Calculated properties

| compound | system | theory | remark | stoichiometric-to-hydroxylated interface energy change, referenced to O₂ and H₂ at 0 K, uncorrected [eV per OH added] |
|---|---|---|---|---|
| a shorted capacitor of polar (Pca21) Hf0.5Zr0.5O2 (001) between RuAl(110) electrodes | 8 cation planes thick, ordered alloy, CsCl-type RuAl strained to fit the film, abrupt single-domain model, polarization counted from cubic fluorite, with 1/2 O added and 1/2 H added for each outermost cation at its top interface, polarized toward the top interface | spin-polarized r²SCAN+rVV10 on geometries relaxed without spin | not checked against measurements; includes any change in the interface's reconstruction | -4.55 |
| a shorted capacitor of polar (Pca21) Hf0.5Zr0.5O2 (001) between O-ended RuO2(100) electrodes | 8 cation planes thick, ordered alloy, rutile RuO2 strained to fit the film, abrupt single-domain model, polarization counted from cubic fluorite, with 1/2 O added and 1/2 H added for each outermost cation at its top interface, polarized away from the top interface | PBEsol on r²SCAN+rVV10 geometries | not checked against measurements; an energy is sensitive to spin; the film became distorted at an interface; the reference film became distorted at an interface; includes any change in the interface's reconstruction | -0.84 |